Calculated properties

With r2SCAN+D3(BJ), we obtain for a Bi_Sn center (site 2 of 2) in trigonal Zr2Sn3S10 [P-3m1] (1 of 9 replaced) (remark: doubtful) a net μ_spin per cell of 0.125 μ_B and a largest atomic spin magnetic moment of 0.014 μ_B.

Calculations on a neutral O vacancy (site 5 of 6) in Mg2CuTeO6 [P1] (30-atom cell) with r²SCAN yield a net μ_spin per cell of 3 μ_B and a largest atomic spin magnetic moment of 0.705 μ_B.

Calculations on a neutral Cr interstitial in LiSrCrF6 [P312] (27-atom cell) with r²SCAN yield a net μ_spin per cell of 15 μ_B and a largest atomic spin magnetic moment of 3.605 μ_B.

With GGA-PBEsol, we obtain for As substituting for Se (site 2 of 2) in Zn4SSe3 [P-4m2] (1 in 12) (remark: doubtful) a net μ_spin per cell of 0.325 μ_B and a largest atomic spin magnetic moment of 0.077 μ_B.

Calculations on a N_O center (site 4 of 4) in triclinic Cu3Nb2O8 [P-1] (1 of 16 replaced) with r²SCAN (remark: not the ground state) yield a net μ_spin per cell of 5 μ_B and a largest atomic spin magnetic moment of 0.679 μ_B.

With r2SCAN+rVV10, we obtain for a Lu_Zr center in cubic MgZrF6 [Fm-3m] (1 of 4 replaced) a net μ_spin per cell of 1 μ_B and a largest atomic spin magnetic moment of 0.216 μ_B.

Calculations on a neutral In_P center (site 5 of 6) in trigonal In2Ga2P3As [P3m1] (48-site supercell) with r2SCAN+D3(BJ) (remark: doubtful) yield a net μ_spin per cell of 0.209 μ_B and a largest atomic spin magnetic moment of 0.028 μ_B.

Calculations on Ti substituting for In in BiInO3 [Pnma] (1 in 8) with GGA-PBEsol yield a net μ_spin per cell of 0.999 μ_B and a largest atomic spin magnetic moment of 0.544 μ_B.

Calculations on a neutral Br interstitial in TaCl3Br [Immm] (30-atom cell) with rVV10 yield a net μ_spin per cell of 1 μ_B and a largest atomic spin magnetic moment of 0.274 μ_B.

With GGA-PBEsol, we obtain for a Te_Br center (next to 2 Be) in orthorhombic CsBeBr3 [Cmc21] (1 of 18 replaced) a net μ_spin per cell of 1 μ_B and a largest atomic spin magnetic moment of 0.404 μ_B.

With GGA-PBEsol, we obtain for a N_O center (site 6 of 7) in monoclinic PbZr3O7 [P21/m] (1 of 28 replaced) (remark: doubtful: the moment doesn't fit the electron count, so bands are partly filled on this k-mesh) a net μ_spin per cell of 0.556 μ_B and a largest atomic spin magnetic moment of 0.060 μ_B.

With HSE, we obtain for a neutral V_Au center in trigonal CoAuAgSn2 [P3m1] (30-site supercell) (remark: doubtful) a net μ_spin per cell of 6.748 μ_B.

With TPSS, we obtain for a Sb_Mg center in orthorhombic MgSiN2 (1 of 8 replaced) a net μ_spin per cell of 1 μ_B and a largest atomic spin magnetic moment of 0.275 μ_B.

With r²SCAN, we obtain for a Pd_Mo center in wolframite-type NiMoO4 (1 of 4 replaced) a net μ_spin per cell of 6 μ_B and a largest atomic spin magnetic moment of 1.390 μ_B.

With r²SCAN, we obtain for a neutral V_Ca center in tetragonal CaSO4 [I41/a] (24-site supercell) a net μ_spin per cell of 2 μ_B and a largest atomic spin magnetic moment of 0.202 μ_B.

Calculations on a S_Br center in trigonal CsGeBiBr6 [P312] (1 of 18 replaced) with LDA yield a net μ_spin per cell of 1 μ_B and a largest atomic spin magnetic moment of 0.295 μ_B.

With HSE06+D3(BJ), we obtain for a neutral vanadium interstitial in monoclinic VSnPtS6 [Cm] (27-site supercell) a net μ_spin per cell of 8 μ_B, a largest atomic spin magnetic moment of 1.891 μ_B and a DOS within ~0.4 eV of EF of 0.008 states/eV per atom.

With LDA, we obtain for Ge substituting for Bi (site 2 of 2) in BaBiO3 [R3] (1 in 8) a net μ_spin per cell of 0.999 μ_B and a largest atomic spin magnetic moment of 0.156 μ_B.

With GGA-PBEsol, we obtain for a Cd_Li center in tetragonal Li2LaAlO4 [I-42m] (1 of 8 replaced) (remark: doubtful) a net μ_spin per cell of 0.182 μ_B and a largest atomic spin magnetic moment of 0.026 μ_B.

With r²SCAN, we obtain for P substituting for Te in Li8N2Te [I41md] (1 in 4) a net μ_spin per cell of 0.975 μ_B and a largest atomic spin magnetic moment of 0.143 μ_B.

Calculations on Sb substituting for Co (6-fold site) in Ti4Co7Ge6 [Im-3m] (1 in 14) with r²SCAN (remark: doubtful: two programs disagree under PBEsol) yield a net μ_spin per cell of 18.04 μ_B.

With r²SCAN, we obtain for a neutral H_i center in tetragonal BPSe4 [I-4] (30-site supercell) a net μ_spin per cell of 1 μ_B and a largest atomic spin magnetic moment of 0.207 μ_B.

With PBEsol+SOC, we obtain for a P_O center (4-fold site) in post-perovskite MgGeO3 [Cmcm] (1 of 18 replaced) a net μ_spin per cell of 1 μ_B, a largest atomic spin magnetic moment of 0.360 μ_B and a largest orbital moment magnitude on any atom of 0.002 μ_B.

Calculations on Br substituting for O (4-fold site) in hexagonal La2O3 [P-3m1] (1 in 27) with r²SCAN (remark: doubtful) yield a net μ_spin per cell of 0.500 μ_B and a largest atomic spin magnetic moment of 0.013 μ_B.